| Compound | Space group | Case | Theory | Result |
|---|---|---|---|---|
| Br5 Cs1 Mg1 Rb2 | Immm | +1.5% biaxial strain parallel to (100) | mBEEF | mean atomic volume 39.0 Å³ per atom |
| Cu3 Ni1 | Cmmm | - | rSCAN | density of states within about 0.2 eV of the Fermi energy 0.502 states/eV per atom; average band velocity magnitude at E_F 4.945 10⁵ m/s |
| Cr5 W1 | C2/m | - | DFT (PBEsol) | mean distance d_avg of the 14 nearest atoms from the Cr site 2.659 Å |
| Cd1 Cu2 S1 Se3 Sn1 | Cm | - | r²SCAN50 | calculated bandgap 3.57 eV |